monoclinic ZrO2 (space group P21/c, monoclinic), bismuth substituting for zirconium (BiZr), total spin moment of 1 μB in the 0 charge state and 0 μB in the -1 charge state | DD-r²SCAN (remark: one charge is never the lowest (negative U); the host also self-traps holes; such barriers missed their lab check, and real ones can be far lower) | classical barrier to hole trapping by the defect in charge state -1, from configuration-coordinate curves 0.64 eV | Eb (Marcus), hole capture, q = -1 0.45 eV
α-cristobalite SiO2(101) with 4.9 single silanols per nm², band of the symmetric Si-C stretch of CH3 bonded to Si (mixed with the symmetric Si-O stretch of O bonded to two Si; one mode per cell) at the reacting site before the step O-SiMe3* + Al2Me6 → O-Al2Me5* + SiMe4 (earlier: SiMe3(NMe2) binds at O-H and loses NMe2 as HNMe2), 1.6 nm² cell | r²SCAN+rVV10 (remark: such values missed their lab check in r2SCAN+rVV10; less sure, as it couples to atoms that were held) | harmonic frequency 600 cm-1 | ω_harm (D in place of H) 545 cm-1
clean GaAs(110), O atom (bonded to O, and to 2 Ga of the surface) of intact adsorbed O3, surface coverage 0.74 nm⁻² | HSE06 ΔSCF on r²SCAN+rVV10 geometries (remark: its lab check passed, but had no case like this; at best metastable, as a reacted form is lower; a bond of the surface opens; less sure, as electrons probably drifted into a level that the hole pulls down) | EB(O 1s) (adsorbate-free surface E_vac = 0, calibrated to one experimental line) 536.83 eV
AlN, gold substituting for aluminum (AuAl), total spin moment of 1 μB in the -1 charge state and 0 μB in the -2 charge state | DD-r²SCAN (remark: such values missed their lab check) | Eem^vert (e⁻ capture, initial q = -1) 2.65 eV | vertical electron photoionization energy of the defect in charge state -2 4.09 eV | vertical optical emission energy, defect to valence band, charge -2 before capture 2.56 eV | optical ionization energy (vertical) for hole detrapping from charge -1 4.00 eV
the aqueous cleavage of the Si-H bond of Si(OSiH3)(SiH3)2-H (a cluster model of silicon's native oxide) by OH⁻ with N(CH3)4⁺, 3 further explicit waters, etchant at 1 mol/L, its parts already together, associative path | LC-ωPBE-D3(BJ)/SMD//B3LYP-D4 (remark: this method missed its lab check; rough, as its top isn't a saddle) | effective activation Gibbs energy at 25 °C (maximum rise above the lowest preceding minimum, reactants included) 41.9 kJ mol⁻¹ | log10 k (Eyring, per bond, k in s⁻¹, 25 °C, 1 M preassociated etchant) 5.5
elementary step HCN* → CH* + N* on Si-terminated WSi2(112) (tetragonal phase) at an initial N* coverage of 12.1 nm⁻², periodic surface cell of 1.24 square nanometres | RPBE//rev-vdW-DF2 (remark: the layer has a lower arrangement that the search missed; the barrier may be too high, as the path starts above the reactants' lowest state; the saddle has no imaginary mode on a rigid slab; the surface itself rearranges; counts from the reactant's rearranged layer; the top may be too high, as its layer is in a higher form than the reactant's; may include a further rebuilding of the surface; a lower path, on which other bonds change too, may exist; the barrier may be too low, as DFT didn't follow the whole path; any barrier to entering the layer is left out) | apparent activation energy relative to the gas-phase reactant 0.74 eV
Si–Si cleavage through H3PO4-assisted water attack on SiH(OH)2-SiH3 (a molecular model of silicon) in aqueous solution, 3 additional explicit waters, etchant concentration 1 mol/L, associative mechanism, alternative to the lowest-energy path located | LC-ωPBE-D3(BJ)/SMD//B3LYP-D4 (remark: this method missed its lab check) | effective activation Gibbs energy at 25 °C (maximum rise above the lowest preceding minimum, reactants included) 117.9 kJ mol⁻¹
antiparallel bilayer of Sb2Te3 in AbCaB CbAcB stacking, bottom-up stacking notation, uppercase anions | rev-vdW-DF2 with spin-orbit coupling (remark: not checked against measurements; rough, as the gap is nearly or fully closed) | E_VBM relative to the top-surface vacuum level, at k = Γ + 0.08(K − Γ) -4.819 eV | contribution of layer 1 from the bottom to the valence band maximum 52 % | contribution of layer 2 from the bottom to the valence band maximum 48 % | Γ-point CB edge position vs. top vacuum level -4.693 eV | CBM weight on layer 1 from the bottom 60 % | CBM weight on layer 2 from the bottom 40 %
the reaction MoO2(acac)2(g) + 11 N2H4(g) → Mo(s) + 4 HCN(g) + 6 CO(g) + 18 NH3(g), acac: acetylacetonate | ωB97M(2) with measured sublimation enthalpies (remark: the same calculation in ωB97M-V missed its lab check) | ΔH(298 K) of reaction -7.73 eV
AlP (F-43m) with Ge on 1.56% of the P sites (3.8×10²⁰ cm⁻³), periodic array of neutral dopants, at the undoped r2SCAN lattice, site symmetry 3m, no spin-orbit coupling | TASK on r²SCAN geometries (remark: not checked against measurements; another form is close in energy, and other methods may prefer it; the valence band edge is ill-defined) | calculated mean position of the second-lowest minority-spin-channel impurity band within the gap with respect to the valence-band top 0.81 eV | calculated E_bottom of the second-lowest minority-spin in-gap impurity band measured from the VBM 0.70 eV | calculated E_max of the second-lowest minority-spin gap-state band above the VB edge 0.94 eV | filling of the second-lowest spin-minority impurity band within the gap 0.0 % | localisation on Ge of the second-lowest minority-spin in-gap impurity band 40 % | fraction of the second-lowest minority-spin in-gap impurity band localized on the neighbors of Ge 16 %
substitutional C on an O site near the amorphous Al2O3/amorphous In3GaZn2O8 interface, 5.3 Å from interface 1 on the amorphous In3GaZn2O8 side | TASK (remark: one site in one model; shallow levels aren't counted; includes a wider rearrangement of the stack) | thermodynamically stable charge state with EF at the valence band maximum of amorphous In3GaZn2O8 6 e | most stable charge state when EF lies at the CBM of a-In3GaZn2O8 4 e
reaction of the HF2⁻ anion with GeH2F–SiH3 (model compound for SiGe) that cleaves the Ge–Si linkage in water, 3 additional explicit H₂O, etchant at 1 mol L⁻¹, associative reaction path | PBE0-D3(BJ)/SMD//B3LYP-D4 (remark: this method missed its lab check) | ΔGRC relative to isolated reactants (T = 25 °C) 18.8 kJ mol⁻¹ | G(first intermediate, adduct) − G(separated reactants) at 25 °C 20.5 kJ mol⁻¹ | free energy of intermediate 2, with the bond cleaved and a new group on the centre, relative to the isolated reactants at 25 °C 150.0 kJ mol⁻¹ | relative free energy of the product complex (PC) at 25 °C, with the sum of the isolated reactants set to zero 8.1 kJ mol⁻¹
the aqueous cleavage of the Si-C bond of Si(OH)2-CH2 in the ring Si(OH)2CH2(SiH2CH2) (a cluster model of SiC or SiCO) by HF, 3 further explicit waters, etchant at 1 mol/L, associative path | ωB97M-V/C-PCM//B3LYP-D4 (remark: this method missed its lab check) | effective activation Gibbs energy at 25 °C (maximum rise above the lowest preceding minimum, reactants included) 108.1 kJ mol⁻¹ | per-bond log10 TST rate (rate in s⁻¹) for 1 M etchant at T = 25 °C -6.1
pristine monoclinic HfO2(-111), W atom (in F5W; bonded to 5 F, and to 2 O of the surface) of the adsorbed product of the step WF6 → WF5* + F*, surface coverage 0.76 nm⁻² | r²SCAN ΔSCF on r²SCAN+rVV10 geometries (remark: not checked against measurements; the product may have lower forms; less sure, as electrons probably drifted into a level that the hole pulls down; less sure for a transition metal in a compound) | W 4f7/2 binding energy shift relative to W bonded to 6 F in gas-phase WF6 -3.43 eV | final-state contribution to the W 4f7/2 core-level shift relative to W bonded to 6 F in gas-phase WF6 -2.24 eV
Sr5Ti4O13 in the Ruddlesden-Popper structure with lanthanum on strontium sites and scandium on titanium sites (2 La and 2 Sc in 2 formula units), most stable configuration found, zero-stress relaxation, SG P-1, axes a ≤ b as in the ideal Ruddlesden-Popper cell | LDA (remark: the same calculation in r2SCAN+rVV10 missed its lab check) | soft-mode frequency along the a axis 109 cm-1 | soft-mode frequency ωs in the b direction 109 cm-1 | frequency of the soft mode polarized along c 193 cm-1 | proportion of the ionic dielectric response along a arising from the soft phonon 0.16 | fractional soft-mode contribution to ε_ion along b 0.13 | fraction of the c-axis ionic permittivity due to the soft mode 0.15
Pd/RuO2(110) (single adatom, bare surface), without surface reaction | RPBE (remark: the same calculation in r2SCAN+rVV10 missed its lab check; the slab's magnetism may be an artefact) | adsorption energy relative to the isolated gas-phase atom (positive = exothermic) 1.62 eV